{"formula": "tetragonal Ca5Zn4Ge(110)", "sg": "P4/mmm, no. 123", "case": "10.1-Å-thick slab", "xc": "LDA", "work function Φ [eV]": 2.28}
{"formula": "MgB4", "sg": "Pnma", "case": "(001) surface, 3.7 Å film", "xc": "LDA", "work function Φ [eV]": 4.22}
{"formula": "monoclinic V9Ir(010)", "sg": "C2/m, no. 12", "case": "6.3-Å-thick slab", "xc": "GGA-PBEsol", "work function Φ [eV]": 4.86}
{"formula": "tetragonal Fe4Rh5Zn(110)", "sg": "P4/mmm, no. 123", "case": "8.4-Å-thick slab", "xc": "HISS", "work function Φ [eV]": 4.35}